First-principles data

formula  system  method  remark  O 1s BE shift vs. mean O BE of the defect-free film [eV]
low-density a-InGaZnO₄ model with ρ = 5.24 g·cm⁻³  O atom (of a hydroxyl; neighbours In at 2.12 Å (which has 6 O), In at 2.22 Å (5 O); H at 0.974 Å; 0.97 Å from the defect) at interstitial H (charge -1; as a hydroxyl; nearest metals In at 2.4 Å, In at 2.5 Å, Zn at 2.6 Å, Zn at 2.8 Å and Ga at 3.1 Å)  LAK ΔSCF on r2SCAN geometries  a learned potential made the glass; metals trap two of the electrons, and in HSE06 such forms are almost never as stable as charge +1; includes a lasting rearrangement of the glass; without the cell's charged background, about 0.2 eV higher per unit of positive charge  0.74